DFT results

At the PW91 level, ZrW2 [Fd-3m] (+2.4% uniaxial strain along [111], other dimensions held) shows a density of states within about 0.2 eV of the Fermi level of 0.473 states/eV per atom, an energy relative to the unstrained cell of 11.13 meV/atom and a uniaxial stress, positive in tension of 7.783 GPa.
According to GGA-PBEsol, BaSr2Ti3O9 [P-3m1, no. 164] ((11-20) biaxial strain, ε∥ = +2%, ε⊥ = 0) has a mean in-plane stress, positive in tension of 8.029 GPa.
At the HSE06@PBE level, lead(II) zirconate (PbZrO3) [Amm2, no. 38] (+2% equibiaxial strain in (001)) shows a calculated smallest direct gap of 3.920 eV.
At the GGA-PBE level, InGaTe2 [I4/mcm, no. 140] (uniaxial strain ∥ [001]: +2.4%) (remark: without LO-TO splitting) shows a highest zone-center phonon of 230 cm⁻¹.
At the GGA-PBEsol level, LaBiFe2O6 [R32, no. 155] shows a volume of 11 Å³ per atom.
At the GGA-PBEsol level, rock salt hafnium(IV) carbide [Fm-3m, no. 225] shows a bulk modulus of 255 GPa. Experiment gives it a bulk modulus of 242 GPa (B1 NaCl, 298 K).
According to GGA-PBE, In2CO [Imma, no. 74] has a formation energy of 0.1 eV per atom.
At the GGA-PBEsol level, carborundum (SiC) [P3m1, no. 156] shows a lattice constant a of 3.080 Å, a lattice constant c of 12.60 Å, a density of 3.216 g/cm³, a mean distance to the nearest neighbour of 1.886 Å and a shortest distance from Si to another atom of 1.885 Å. Experiment gives SiC (4H, P63mc) a density of 3.21 g/cm³.
According to HSE06@PBE, In2GaAl3N6 [Cm, no. 8] (-1.5% equibiaxial strain in (001)) has a calculated band gap of 2.9 eV.
According to DFT-LDA, Pb3ZrTi2O9 [Pmm2, no. 25] has a calculated band gap of 1.9 eV.
At the rev-vdW-DF2 level, ZnGeO2 [C2/m, no. 12] (pressure: 4.5 GPa) shows a lattice constant a of 4.368 Å, a lattice constant b of 4.236 Å, a lattice constant c of 9.871 Å, a density of 6.188 g/cm³, a mean distance to the nearest neighbour of 2.035 Å and a shortest distance from Zn to its first shell of neighbours of 2.096 Å.
At the non-SCC DFTB (tight binding) level, β-cristobalite silicon(IV) oxide [Fd-3m, no. 227] (uniaxial ε_[001] = +2.4%, ε⊥ = 0) shows an energy relative to the unstrained cell of 5.798 meV/atom and a uniaxial stress, positive in tension of 4.749 GPa.
At the Stillinger-Weber (force field) level, Cd5S2Se2Te [I-4m2] (at 2 GPa) shows a volume of 27 Å³ per atom.
According to DFT-LDA, TiSi3O8 [R-3m, no. 166] has a hole mass (harmonic mean over directions) of 1.447 m_e.
At the SCAN level, InGaAl2P4 [Cm, no. 8] shows a calculated smallest direct gap of 1.915 eV.
According to WC, Al2GaP2As [P3m1] has a volume of 21 Å³ per atom.
At the PET-OMAD-S (machine-learned potential) level, Ba10N5ClBr4 [R-3m, no. 166] (uniaxial strain ∥ [11-20]: +0.75%) shows an energy relative to the unstrained cell of 0.195 meV/atom and a uniaxial stress, positive in tension of 0.301 GPa.
According to PBE+D3(BJ), NbPtTe4 [P2/m] (at 4.5 GPa) has a volume of 24 Å³ per atom.
According to GGA-PBE, Pb2ZrSnO6 [I4mm] has a lattice constant a of 5.886 Å, a lattice constant c of 8.401 Å, a density of 8.220 g/cm³ and a mean distance to the nearest neighbour of 2.161 Å.
At the GGA-PBE level, magnesium metagermanate (MgGeO3) [Cm, no. 8] (fixed MgSiO3 cell) (remark: doubtful: the gap is so narrow that the bands may be inverted) shows an electron effective mass of 0.28 electron masses.
At the GGA-PBE level, NiV2S4 [C2/m, no. 12] shows a volume of 15 Å³ per atom.
According to GGA-PBE, SrCoTeO2 [P4/mmm, no. 123] (remark: doubtful: the average over energy may be far from the value at the Fermi level itself, and can even change the other way) has a density of states within about 0.4 eV of the Fermi level of 0.863 states/eV per atom.
According to MACE-MPA-0 (machine-learned potential), L12 PtCu3 (fixed PtNi3 cell) has a bulk modulus of 217 GPa.
At the GGA-PBEsol level, Be2RuPt [P4/mmm] (+3.6% shear strain between [100] and [001]) shows a density of states within about 0.2 eV of the Fermi level of 0.594 states/eV per atom, a mean Fermi velocity of 4.942 10⁵ m/s, an energy relative to the unstrained cell of 4.838 meV/atom and a shear stress of 3.992 GPa.
At the PET-MAD-S 1.6 (machine-learned potential) level, Pb3MgS4 [R-3m, no. 166] shows a volume of 24 Å³ per atom.
According to PBE+D4, Mg5ZnS6 [Cmmm, no. 65] has a volume of 17 Å³ per atom.
According to PBE0, Sn2CSi5 [Cmm2, no. 35] (pressure: 4 GPa) (remark: doubtful: the k-points may have missed a band edge, or a crossing of bands) has a calculated band gap of 0.4 eV.
At the HSE level, BaCaTi2O6 [Fm-3m] shows a calculated smallest direct gap of 3.208 eV.
At the PET-MAD-S 1.6 (machine-learned potential) level, Ag11CuSn4 [Pmm2, no. 25] (+1.2% equibiaxial strain in (001)) shows a volume of 19 Å³ per atom.
At the GGA-PBE level, a 2D slab of HfSSe shows an electron affinity of 5.6 eV.
At the LAK level, Al5PAs4 [I-4m2] shows a hole mass (harmonic mean over directions) of 0.304 m_e.
According to GGA-PBEsol, ScTaSbP [P-6m2, no. 187] (P-6m2 ordered phase, 5% dissimilar pairs) has a formation energy of -0.8 eV per atom.